DFT-PBEsol run on ordered Al0.5Ga0.5N (#160), ε_biax = -1.6% in the (0001) plane finished: static permittivity = 9.1
DFT-PBEsol run on ordered Ba0.5Ca0.5Se (#194) finished: lowest optical phonon at the zone centre (negative if imaginary) = 53.50 cm⁻¹
DFT-PBEsol run on Mn2Fr2BrCl5 (#38), [100] axis strained by +2.4%, remaining dimensions unchanged (remark: not the ground state) finished: largest spin moment on one atom = 4.434 μB, energy relative to the unstrained cell = 2.334 meV/atom, uniaxial stress, positive in tension = 1.049 GPa
DFT-r2SCAN run on MoNb5 (#123) finished: resistivity times mean free path, ρλ (along c) = 7.057 10⁻¹⁶ Ω m²